crystal; space group; system; method; ionization potential [eV]
rhombohedral ordered Mg₀.₅Zn₀.₅Te; R3m; (112̄0) surface plane, film 6.6 angstroms in thickness; r²SCAN; 5.7
orthorhombic Ga₂AlP₃; Imm2; (100) surface plane, film 5.8 angstroms in thickness; GGA-PBE; 5.4
BAlN2; Pmn21; (100) surface, 7.1 Å film; PBE0@PBE; 6.5
orthorhombic NaTaO₃; Cmcm; (100) surface plane, film 3.6 angstroms in thickness; GGA-PBE; 6.5